Calculated properties

Within ωB97M-V/SMD//B3LYP-D4, the aqueous oxidation of the Si-Sn bond of SiH3-SnH3 (a cluster model of SiGeSn) by H2O2 (3 further explicit waters, etchant at 1 mol/L, multistep oxidation) (remark: this method missed its lab check) is found to have a gas-phase electronic energy term in the Gibbs free energy barrier ΔG‡ at 25 °C of 115.2 kJ mol⁻¹, a continuum solvation term of the activation Gibbs energy ΔG‡ at 25 °C of -34.5 kJ mol⁻¹, a ZPE contribution to ΔG‡ at 25 °C of -5.5 kJ mol⁻¹, a thermal enthalpy component of the free energy barrier at 25 °C of -0.7 kJ mol⁻¹ and a contribution of the entropy of activation to ΔG‡ at 25 °C (−TΔS‡) of 45.7 kJ mol⁻¹. Within ωB97M-V/SMD//B3LYP-D4, the aqueous cleavage of the Mo-O bond of MoO2(OH)-OMoO2OH (a cluster model of MoO3) by Cl⁻ (3 further explicit waters, etchant at 1 mol/L, a path on which the metal first binds the new group) (remark: this method missed its lab check; the metal has fewer neighbors than in many solids, so may react far more easily than its film; the metal may hold too few waters; ωB97M-V's barriers on metals are below measured ones; forms with a further bridge, which can be much lower, were left out) is found to have a gas-phase electronic energy term in the Gibbs free energy barrier ΔG‡ at 25 °C of 70.0 kJ mol⁻¹, a continuum solvation term of the activation Gibbs energy ΔG‡ at 25 °C of -40.3 kJ mol⁻¹, a ZPE contribution to ΔG‡ at 25 °C of 0.5 kJ mol⁻¹, a thermal enthalpy component of the free energy barrier at 25 °C of -1.7 kJ mol⁻¹ and a contribution of the entropy of activation to ΔG‡ at 25 °C (−TΔS‡) of 4.6 kJ mol⁻¹. Within ωB97M-V/SMD//B3LYP-D4, the F⁻-assisted hydrolysis of the Si–Si bond in the silicon cluster model SiH(SiH3)2-SiH3 in aqueous solution (3 further explicit waters, etchant at 1 mol/L, associative path) (remark: this method missed its lab check) is found to have a gas-phase electronic energy term in the Gibbs free energy barrier ΔG‡ at 25 °C of 5.6 kJ mol⁻¹, a continuum solvation term of the activation Gibbs energy ΔG‡ at 25 °C of 62.6 kJ mol⁻¹, a ZPE contribution to ΔG‡ at 25 °C of 0.5 kJ mol⁻¹, a thermal enthalpy component of the free energy barrier at 25 °C of -0.6 kJ mol⁻¹ and a contribution of the entropy of activation to ΔG‡ at 25 °C (−TΔS‡) of 55.0 kJ mol⁻¹. Si nitride Si-N scission by H3PO4 (Si(NHSiH3)(NH2)2-NH2 cluster, aqueous phase) (3 further explicit waters, etchant at 1 mol/L, associative path) was studied in ωB97M-V/SMD//B3LYP-D4 (remark: this method missed its lab check; ωB97M-V's Si-N barriers are far below those from measured etch rates), where its gas-phase electronic energy term in the Gibbs free energy barrier ΔG‡ at 25 °C equals 38.0 kJ mol⁻¹, its continuum solvation term of the activation Gibbs energy ΔG‡ at 25 °C equals -1.7 kJ mol⁻¹, its ZPE contribution to ΔG‡ at 25 °C equals 0.3 kJ mol⁻¹, its thermal enthalpy component of the free energy barrier at 25 °C equals -0.8 kJ mol⁻¹ and its contribution of the entropy of activation to ΔG‡ at 25 °C (−TΔS‡) equals 2.1 kJ mol⁻¹. the aqueous cleavage of the Si-Si bond of Si(SiH3)(PH2)(OH)-SiH3 (a cluster model of silicon with phosphorus) by OH⁻ (3 further explicit waters, etchant at 1 mol/L, associative path) was studied in ωB97M-V/SMD//B3LYP-D4 (remark: this method missed its lab check), where its gas-phase electronic energy term in the Gibbs free energy barrier ΔG‡ at 25 °C equals 25.5 kJ mol⁻¹, its continuum solvation term of the activation Gibbs energy ΔG‡ at 25 °C equals 17.9 kJ mol⁻¹, its ZPE contribution to ΔG‡ at 25 °C equals 2.7 kJ mol⁻¹, its thermal enthalpy component of the free energy barrier at 25 °C equals -6.5 kJ mol⁻¹ and its contribution of the entropy of activation to ΔG‡ at 25 °C (−TΔS‡) equals 18.4 kJ mol⁻¹. the reaction of the SiGe model cluster SiH2(GeH3)-GeH3 with OH⁻ and N(CH3)4⁺ in water that breaks the Si–Ge bond (3 further explicit waters, etchant at 1 mol/L, its parts already together, associative path) was studied in ωB97M-V/SMD//B3LYP-D4 (remark: this method missed its lab check; a structure keeps a stray imaginary mode; the vibrations don't confirm a saddle; ωB97M-V's barriers for Ge and SiGe are far above those from measured etch rates), where its gas-phase electronic energy term in the Gibbs free energy barrier ΔG‡ at 25 °C equals -60.6 kJ mol⁻¹, its continuum solvation term of the activation Gibbs energy ΔG‡ at 25 °C equals 39.5 kJ mol⁻¹, its ZPE contribution to ΔG‡ at 25 °C equals 10.9 kJ mol⁻¹, its thermal enthalpy component of the free energy barrier at 25 °C equals -2.0 kJ mol⁻¹ and its contribution of the entropy of activation to ΔG‡ at 25 °C (−TΔS‡) equals 59.2 kJ mol⁻¹. Within ωB97M-V/SMD//B3LYP-D4, the aqueous cleavage of the Al-O bond of Al(OH)2(H2O)-OAl(OH)2(H2O) (a cluster model of Al2O3) by OH⁻ (3 further explicit waters, etchant at 1 mol/L, hydrolysis) (remark: this method missed its lab check; the metal has fewer neighbors than in many solids, so may react far more easily than its film; the metal may hold too few waters; ωB97M-V's barriers on metals are below measured ones; forms with a further bridge, which can be much lower, were left out) is found to have a gas-phase electronic energy term in the Gibbs free energy barrier ΔG‡ at 25 °C of 16.5 kJ mol⁻¹, a continuum solvation term of the activation Gibbs energy ΔG‡ at 25 °C of 13.7 kJ mol⁻¹, a ZPE contribution to ΔG‡ at 25 °C of -3.9 kJ mol⁻¹, a thermal enthalpy component of the free energy barrier at 25 °C of -2.1 kJ mol⁻¹ and a contribution of the entropy of activation to ΔG‡ at 25 °C (−TΔS‡) of 4.7 kJ mol⁻¹. Si–H oxidation in SiH2(SiH3)–H (Si cluster model) by H2O2(aq) (3 further explicit waters, etchant at 1 mol/L, one-step oxidation) was studied in ωB97M-V/SMD//B3LYP-D4 (remark: this method missed its lab check), where its gas-phase electronic energy term in the Gibbs free energy barrier ΔG‡ at 25 °C equals 76.8 kJ mol⁻¹, its continuum solvation term of the activation Gibbs energy ΔG‡ at 25 °C equals 24.5 kJ mol⁻¹, its ZPE contribution to ΔG‡ at 25 °C equals -1.8 kJ mol⁻¹, its thermal enthalpy component of the free energy barrier at 25 °C equals 0.3 kJ mol⁻¹ and its contribution of the entropy of activation to ΔG‡ at 25 °C (−TΔS‡) equals 45.3 kJ mol⁻¹. Within ωB97M-V/SMD//B3LYP-D4, the breaking of the Ga–O bond in the [Ga(OH)3-OSi(OH)3]⁻ cluster model of gallium silicate by aqueous OH⁻ (3 further explicit waters, etchant at 1 mol/L, hydrolysis) (remark: this method missed its lab check; continuum solvation is poor at so high a charge; the metal has fewer neighbors than in many solids, so may react far more easily than its film; the metal may hold too few waters; ωB97M-V's barriers on metals are below measured ones; forms with a further bridge, which can be much lower, were left out) is found to have a gas-phase electronic energy term in the Gibbs free energy barrier ΔG‡ at 25 °C of 24.0 kJ mol⁻¹, a continuum solvation term of the activation Gibbs energy ΔG‡ at 25 °C of 5.3 kJ mol⁻¹, a ZPE contribution to ΔG‡ at 25 °C of -0.5 kJ mol⁻¹, a thermal enthalpy component of the free energy barrier at 25 °C of -3.4 kJ mol⁻¹ and a contribution of the entropy of activation to ΔG‡ at 25 °C (−TΔS‡) of 9.9 kJ mol⁻¹. Within ωB97M-V/SMD//B3LYP-D4, NH3-assisted hydrolysis of the In–O bond in the In2O3 cluster model In(OH)2(H2O)-OIn(OH)2(H2O) in aqueous solution (3 further explicit waters, etchant at 1 mol/L, hydrolysis) (remark: this method missed its lab check; the metal has fewer neighbors than in many solids, so may react far more easily than its film; the metal may hold too few waters; ωB97M-V's barriers on metals are below measured ones; forms with a further bridge, which can be much lower, were left out) is found to have a gas-phase electronic energy term in the Gibbs free energy barrier ΔG‡ at 25 °C of 44.6 kJ mol⁻¹, a continuum solvation term of the activation Gibbs energy ΔG‡ at 25 °C of -4.4 kJ mol⁻¹, a ZPE contribution to ΔG‡ at 25 °C of -1.0 kJ mol⁻¹, a thermal enthalpy component of the free energy barrier at 25 °C of -0.3 kJ mol⁻¹ and a contribution of the entropy of activation to ΔG‡ at 25 °C (−TΔS‡) of -1.1 kJ mol⁻¹. the water-induced splitting of the Si–N linkage of Si(NH2)3-NHSi(NH2)3 (a molecular model of silicon nitride) in aqueous media (3 further explicit waters, in pure water, associative path) was studied in ωB97M-V/SMD//B3LYP-D4 (remark: this method missed its lab check; ωB97M-V's Si-N barriers are far below those from measured etch rates), where its gas-phase electronic energy term in the Gibbs free energy barrier ΔG‡ at 25 °C equals 5.8 kJ mol⁻¹, its continuum solvation term of the activation Gibbs energy ΔG‡ at 25 °C equals 7.5 kJ mol⁻¹, its ZPE contribution to ΔG‡ at 25 °C equals 10.5 kJ mol⁻¹, its thermal enthalpy component of the free energy barrier at 25 °C equals -3.8 kJ mol⁻¹ and its contribution of the entropy of activation to ΔG‡ at 25 °C (−TΔS‡) equals 52.0 kJ mol⁻¹. Within ωB97M-V/SMD//B3LYP-D4, aqueous-phase Ge–O hydrolysis of Ge(OH)2F-OSiH3, a cluster mimicking the oxide on SiGe, with H3O⁺ as the acid (3 further explicit waters, etchant at 1 mol/L, associative path) (remark: this method missed its lab check; probably too high, as the hydronium must stay beside the bond) is found to have a gas-phase electronic energy term in the Gibbs free energy barrier ΔG‡ at 25 °C of -26.2 kJ mol⁻¹, a continuum solvation term of the activation Gibbs energy ΔG‡ at 25 °C of 2.4 kJ mol⁻¹, a ZPE contribution to ΔG‡ at 25 °C of 14.3 kJ mol⁻¹, a thermal enthalpy component of the free energy barrier at 25 °C of -6.6 kJ mol⁻¹ and a contribution of the entropy of activation to ΔG‡ at 25 °C (−TΔS‡) of 68.6 kJ mol⁻¹. Si-O bond breaking by OH⁻ (aqueous, SiO_xN_y cluster model Si(NH2)3-OSiH3) (3 further explicit waters, etchant at 1 mol/L, associative path) was studied in ωB97M-V/SMD//B3LYP-D4 (remark: this method missed its lab check), where its gas-phase electronic energy term in the Gibbs free energy barrier ΔG‡ at 25 °C equals -34.9 kJ mol⁻¹, its continuum solvation term of the activation Gibbs energy ΔG‡ at 25 °C equals 23.1 kJ mol⁻¹, its ZPE contribution to ΔG‡ at 25 °C equals 16.6 kJ mol⁻¹, its thermal enthalpy component of the free energy barrier at 25 °C equals -7.2 kJ mol⁻¹ and its contribution of the entropy of activation to ΔG‡ at 25 °C (−TΔS‡) equals 69.1 kJ mol⁻¹. Within ωB97M-V/SMD//B3LYP-D4, Si–Ge bond cleavage in SiH(GeH3)F-GeH3 (a cluster model of SiGe) by OH⁻ in aqueous solution (3 further explicit waters, etchant at 1 mol/L, associative path) (remark: this method missed its lab check; rough, as its top isn't a saddle; ωB97M-V's barriers for Ge and SiGe are far above those from measured etch rates) is found to have a gas-phase electronic energy term in the Gibbs free energy barrier ΔG‡ at 25 °C of -47.3 kJ mol⁻¹, a continuum solvation term of the activation Gibbs energy ΔG‡ at 25 °C of 21.2 kJ mol⁻¹, a ZPE contribution to ΔG‡ at 25 °C of 9.7 kJ mol⁻¹, a thermal enthalpy component of the free energy barrier at 25 °C of -0.4 kJ mol⁻¹ and a contribution of the entropy of activation to ΔG‡ at 25 °C (−TΔS‡) of 53.7 kJ mol⁻¹. Within ωB97M-V/SMD//B3LYP-D4, the aqueous cleavage of the Al-As bond of AlCl2(H2O)-AsH2 (a cluster model of AlAs) by acid hydrolysis with H3O⁺ (3 further explicit waters, etchant at 1 mol/L, hydrolysis) (remark: this method missed its lab check; the metal has fewer neighbors than in many solids, so may react far more easily than its film; the metal may hold too few waters; ωB97M-V's barriers on metals are below measured ones) is found to have a gas-phase electronic energy term in the Gibbs free energy barrier ΔG‡ at 25 °C of -29.9 kJ mol⁻¹, a continuum solvation term of the activation Gibbs energy ΔG‡ at 25 °C of 17.5 kJ mol⁻¹, a ZPE contribution to ΔG‡ at 25 °C of -0.8 kJ mol⁻¹, a thermal enthalpy component of the free energy barrier at 25 °C of -4.5 kJ mol⁻¹ and a contribution of the entropy of activation to ΔG‡ at 25 °C (−TΔS‡) of 63.0 kJ mol⁻¹. Within ωB97M-V/SMD//B3LYP-D4, the aqueous cleavage of the Si-O bond of Si(OSiH3)(CH3)2-OSiH3 (a cluster model of a low-k organosilicate) by HF (3 further explicit waters, etchant at 1 mol/L, associative path) (remark: this method missed its lab check) is found to have a gas-phase electronic energy term in the Gibbs free energy barrier ΔG‡ at 25 °C of 71.4 kJ mol⁻¹, a continuum solvation term of the activation Gibbs energy ΔG‡ at 25 °C of -44.4 kJ mol⁻¹, a ZPE contribution to ΔG‡ at 25 °C of 4.0 kJ mol⁻¹, a thermal enthalpy component of the free energy barrier at 25 °C of -3.7 kJ mol⁻¹ and a contribution of the entropy of activation to ΔG‡ at 25 °C (−TΔS‡) of 62.2 kJ mol⁻¹. Within ωB97M-V/SMD//B3LYP-D4, Ge–Te bond oxidation in GeH2(OH)-TeGeH3 (GeTe cluster model) by aqueous Br2 (3 further explicit waters, etchant at 1 mol/L, multistep oxidation) (remark: this method missed its lab check; rough, as its top isn't a saddle) is found to have a gas-phase electronic energy term in the Gibbs free energy barrier ΔG‡ at 25 °C of -46.6 kJ mol⁻¹, a continuum solvation term of the activation Gibbs energy ΔG‡ at 25 °C of 24.3 kJ mol⁻¹, a ZPE contribution to ΔG‡ at 25 °C of 6.9 kJ mol⁻¹, a thermal enthalpy component of the free energy barrier at 25 °C of -0.5 kJ mol⁻¹ and a contribution of the entropy of activation to ΔG‡ at 25 °C (−TΔS‡) of 58.5 kJ mol⁻¹. the aqueous SiF3-SnH3 + F⁻ reaction (Si–Sn cleavage, SiGeSn cluster model) (3 further explicit waters, etchant at 1 mol/L, associative path) was studied in ωB97M-V/SMD//B3LYP-D4 (remark: this method missed its lab check; rough, as its top isn't a saddle), where its gas-phase electronic energy term in the Gibbs free energy barrier ΔG‡ at 25 °C equals -70.1 kJ mol⁻¹, its continuum solvation term of the activation Gibbs energy ΔG‡ at 25 °C equals 41.2 kJ mol⁻¹, its ZPE contribution to ΔG‡ at 25 °C equals 4.9 kJ mol⁻¹, its thermal enthalpy component of the free energy barrier at 25 °C equals 1.2 kJ mol⁻¹ and its contribution of the entropy of activation to ΔG‡ at 25 °C (−TΔS‡) equals 50.9 kJ mol⁻¹. Within ωB97M-V/SMD//B3LYP-D4, the aqueous cleavage of the Y-O bond of YCl2(H2O)-OY(OH)2(H2O) (a cluster model of Y2O3) by H3PO4 (3 further explicit waters, etchant at 1 mol/L, a path on which the metal first binds the new group) (remark: this method missed its lab check; the metal has fewer neighbors than in many solids, so may react far more easily than its film; the metal may hold too few waters; ωB97M-V's barriers on metals are below measured ones; forms with a further bridge, which can be much lower, were left out) is found to have a gas-phase electronic energy term in the Gibbs free energy barrier ΔG‡ at 25 °C of -96.9 kJ mol⁻¹, a continuum solvation term of the activation Gibbs energy ΔG‡ at 25 °C of 148.6 kJ mol⁻¹, a ZPE contribution to ΔG‡ at 25 °C of -5.2 kJ mol⁻¹, a thermal enthalpy component of the free energy barrier at 25 °C of -1.1 kJ mol⁻¹ and a contribution of the entropy of activation to ΔG‡ at 25 °C (−TΔS‡) of 2.8 kJ mol⁻¹. the aqueous cleavage of the Si-N bond of Si(NH2)2(OH)-NH2 (a cluster model of silicon nitride) by water (helped by H3PO4) (3 further explicit waters, etchant at 1 mol/L, associative path) was studied in ωB97M-V/SMD//B3LYP-D4 (remark: this method missed its lab check; ωB97M-V's Si-N barriers are far below those from measured etch rates), where its gas-phase electronic energy term in the Gibbs free energy barrier ΔG‡ at 25 °C equals -14.8 kJ mol⁻¹, its continuum solvation term of the activation Gibbs energy ΔG‡ at 25 °C equals 59.8 kJ mol⁻¹, its ZPE contribution to ΔG‡ at 25 °C equals -10.0 kJ mol⁻¹, its thermal enthalpy component of the free energy barrier at 25 °C equals 0.8 kJ mol⁻¹ and its contribution of the entropy of activation to ΔG‡ at 25 °C (−TΔS‡) equals -2.9 kJ mol⁻¹. the aqueous oxidation of the Si-Si bond of Si(GeH3)(SiH3)(OH)-SiH3 (a cluster model of SiGe) by HO2⁻ (3 further explicit waters, etchant at 1 mol/L, multistep oxidation) was studied in ωB97M-V/SMD//B3LYP-D4 (remark: this method missed its lab check), where its gas-phase electronic energy term in the Gibbs free energy barrier ΔG‡ at 25 °C equals 5.2 kJ mol⁻¹, its continuum solvation term of the activation Gibbs energy ΔG‡ at 25 °C equals 22.0 kJ mol⁻¹, its ZPE contribution to ΔG‡ at 25 °C equals 0.8 kJ mol⁻¹, its thermal enthalpy component of the free energy barrier at 25 °C equals -3.3 kJ mol⁻¹ and its contribution of the entropy of activation to ΔG‡ at 25 °C (−TΔS‡) equals 8.2 kJ mol⁻¹. Within ωB97M-V/SMD//B3LYP-D4, the aqueous SiF3-OSi(OH)3 + HF reaction (Si–O cleavage, SiO2 cluster model) (3 further explicit waters, etchant at 1 mol/L, associative path) (remark: this method missed its lab check) is found to have a gas-phase electronic energy term in the Gibbs free energy barrier ΔG‡ at 25 °C of 74.4 kJ mol⁻¹, a continuum solvation term of the activation Gibbs energy ΔG‡ at 25 °C of -50.3 kJ mol⁻¹, a ZPE contribution to ΔG‡ at 25 °C of -0.6 kJ mol⁻¹, a thermal enthalpy component of the free energy barrier at 25 °C of -2.7 kJ mol⁻¹ and a contribution of the entropy of activation to ΔG‡ at 25 °C (−TΔS‡) of 6.4 kJ mol⁻¹. Within ωB97M-V/SMD//B3LYP-D4, water-induced Ge–S bond scission in aqueous GeH2(OH)-SGeH3 (a molecular model of GeS2) (3 further explicit waters, in pure water, associative path) (remark: this method missed its lab check; rough, as its top isn't a saddle) is found to have a gas-phase electronic energy term in the Gibbs free energy barrier ΔG‡ at 25 °C of 83.9 kJ mol⁻¹, a continuum solvation term of the activation Gibbs energy ΔG‡ at 25 °C of -38.3 kJ mol⁻¹, a ZPE contribution to ΔG‡ at 25 °C of 2.8 kJ mol⁻¹, a thermal enthalpy component of the free energy barrier at 25 °C of -2.7 kJ mol⁻¹ and a contribution of the entropy of activation to ΔG‡ at 25 °C (−TΔS‡) of 49.5 kJ mol⁻¹. the aqueous cleavage of the Ge-N bond of Ge(OH)3-NHGeH3 (a cluster model of germanium oxynitride) by F⁻ (3 further explicit waters, etchant at 1 mol/L, associative path) was studied in ωB97M-V/SMD//B3LYP-D4 (remark: this method missed its lab check), where its gas-phase electronic energy term in the Gibbs free energy barrier ΔG‡ at 25 °C equals -88.7 kJ mol⁻¹, its continuum solvation term of the activation Gibbs energy ΔG‡ at 25 °C equals 58.8 kJ mol⁻¹, its ZPE contribution to ΔG‡ at 25 °C equals 10.0 kJ mol⁻¹, its thermal enthalpy component of the free energy barrier at 25 °C equals -9.2 kJ mol⁻¹ and its contribution of the entropy of activation to ΔG‡ at 25 °C (−TΔS‡) equals 77.7 kJ mol⁻¹. Within ωB97M-V/SMD//B3LYP-D4, the aqueous cleavage of the Si-O bond of Si(OH)-O at a bridgehead of the cage Si(OSiH2O)3SiH (a cluster model of SiO2) by HF (3 further explicit waters, etchant at 1 mol/L, associative path) (remark: this method missed its lab check) is found to have a gas-phase electronic energy term in the Gibbs free energy barrier ΔG‡ at 25 °C of 15.0 kJ mol⁻¹, a continuum solvation term of the activation Gibbs energy ΔG‡ at 25 °C of -22.9 kJ mol⁻¹, a ZPE contribution to ΔG‡ at 25 °C of 7.5 kJ mol⁻¹, a thermal enthalpy component of the free energy barrier at 25 °C of -1.1 kJ mol⁻¹ and a contribution of the entropy of activation to ΔG‡ at 25 °C (−TΔS‡) of 58.6 kJ mol⁻¹. Within ωB97M-V/SMD//B3LYP-D4, the aqueous cleavage of the Si-O bond of Si(CH3)3-OSiH3 (a cluster model of a low-k organosilicate) by HO2⁻ (keeping its O-O bond) (3 further explicit waters, etchant at 1 mol/L, associative path) (remark: this method missed its lab check) is found to have a gas-phase electronic energy term in the Gibbs free energy barrier ΔG‡ at 25 °C of -65.5 kJ mol⁻¹, a continuum solvation term of the activation Gibbs energy ΔG‡ at 25 °C of 59.5 kJ mol⁻¹, a ZPE contribution to ΔG‡ at 25 °C of 11.1 kJ mol⁻¹, a thermal enthalpy component of the free energy barrier at 25 °C of -0.8 kJ mol⁻¹ and a contribution of the entropy of activation to ΔG‡ at 25 °C (−TΔS‡) of 54.9 kJ mol⁻¹. Si-O bond breaking by acid hydrolysis (H3O⁺, aqueous) in the Si(OSiH3)3-OSiH3 cluster model of SiO2 (3 further explicit waters, etchant at 1 mol/L, associative path) was studied in ωB97M-V/SMD//B3LYP-D4 (remark: this method missed its lab check; the vibrations don't confirm a saddle; probably too high, as the hydronium must stay beside the bond), where its gas-phase electronic energy term in the Gibbs free energy barrier ΔG‡ at 25 °C equals -0.4 kJ mol⁻¹, its continuum solvation term of the activation Gibbs energy ΔG‡ at 25 °C equals 16.9 kJ mol⁻¹, its ZPE contribution to ΔG‡ at 25 °C equals 14.4 kJ mol⁻¹, its thermal enthalpy component of the free energy barrier at 25 °C equals -6.3 kJ mol⁻¹ and its contribution of the entropy of activation to ΔG‡ at 25 °C (−TΔS‡) equals 74.3 kJ mol⁻¹. Within ωB97M-V/SMD//B3LYP-D4, the wet-etch step in which aqueous OH⁻ breaks the Si-O bond of SiH2(OH)-OSiH3 (a cluster representing HSQ) (3 further explicit waters, etchant at 1 mol/L, associative path) (remark: this method missed its lab check) is found to have a gas-phase electronic energy term in the Gibbs free energy barrier ΔG‡ at 25 °C of 41.7 kJ mol⁻¹, a continuum solvation term of the activation Gibbs energy ΔG‡ at 25 °C of 12.4 kJ mol⁻¹, a ZPE contribution to ΔG‡ at 25 °C of -9.0 kJ mol⁻¹, a thermal enthalpy component of the free energy barrier at 25 °C of -4.2 kJ mol⁻¹ and a contribution of the entropy of activation to ΔG‡ at 25 °C (−TΔS‡) of 7.9 kJ mol⁻¹. the aqueous cleavage of the Si-N bond of Si(NHSiH3)3-NH2 (a cluster model of silicon nitride) by NH2O⁻ (3 further explicit waters, etchant at 1 mol/L, associative path) was studied in ωB97M-V/SMD//B3LYP-D4 (remark: this method missed its lab check; a lower path may exist; ωB97M-V's Si-N barriers are far below those from measured etch rates), where its gas-phase electronic energy term in the Gibbs free energy barrier ΔG‡ at 25 °C equals -46.2 kJ mol⁻¹, its continuum solvation term of the activation Gibbs energy ΔG‡ at 25 °C equals 34.6 kJ mol⁻¹, its ZPE contribution to ΔG‡ at 25 °C equals 16.0 kJ mol⁻¹, its thermal enthalpy component of the free energy barrier at 25 °C equals -3.4 kJ mol⁻¹ and its contribution of the entropy of activation to ΔG‡ at 25 °C (−TΔS‡) equals 64.2 kJ mol⁻¹. the aqueous cleavage of the Si-N bond of Si(OSi(OH)3)(OH)2-NHSiH3 (a cluster model of nitride with silica on it) by F⁻ (3 further explicit waters, etchant at 1 mol/L, associative path) was studied in ωB97M-V/SMD//B3LYP-D4 (remark: this method missed its lab check; ωB97M-V's Si-N barriers are far below those from measured etch rates), where its gas-phase electronic energy term in the Gibbs free energy barrier ΔG‡ at 25 °C equals -143.7 kJ mol⁻¹, its continuum solvation term of the activation Gibbs energy ΔG‡ at 25 °C equals 110.8 kJ mol⁻¹, its ZPE contribution to ΔG‡ at 25 °C equals 15.2 kJ mol⁻¹, its thermal enthalpy component of the free energy barrier at 25 °C equals -12.5 kJ mol⁻¹ and its contribution of the entropy of activation to ΔG‡ at 25 °C (−TΔS‡) equals 85.7 kJ mol⁻¹. Within ωB97M-V/SMD//B3LYP-D4, the aqueous cleavage of the Si-O bond of Si(OSiH3)2(SiH3)-OSiH3 (a cluster model of silicon's native oxide) by HF2⁻ (3 further explicit waters, etchant at 1 mol/L, associative path) (remark: this method missed its lab check) is found to have a gas-phase electronic energy term in the Gibbs free energy barrier ΔG‡ at 25 °C of -80.8 kJ mol⁻¹, a continuum solvation term of the activation Gibbs energy ΔG‡ at 25 °C of 57.7 kJ mol⁻¹, a ZPE contribution to ΔG‡ at 25 °C of 12.3 kJ mol⁻¹, a thermal enthalpy component of the free energy barrier at 25 °C of -2.2 kJ mol⁻¹ and a contribution of the entropy of activation to ΔG‡ at 25 °C (−TΔS‡) of 64.3 kJ mol⁻¹. Within ωB97M-V/SMD//B3LYP-D4, the water-induced splitting of the Si–N linkage of Si(OH)3-NH2 (a molecular model of silicon nitride) in aqueous media (2 further explicit waters, in pure water, associative path) (remark: this method missed its lab check; ωB97M-V's Si-N barriers are far below those from measured etch rates) is found to have a gas-phase electronic energy term in the Gibbs free energy barrier ΔG‡ at 25 °C of 12.0 kJ mol⁻¹, a continuum solvation term of the activation Gibbs energy ΔG‡ at 25 °C of -5.4 kJ mol⁻¹, a ZPE contribution to ΔG‡ at 25 °C of 7.1 kJ mol⁻¹, a thermal enthalpy component of the free energy barrier at 25 °C of -6.7 kJ mol⁻¹ and a contribution of the entropy of activation to ΔG‡ at 25 °C (−TΔS‡) of 53.3 kJ mol⁻¹.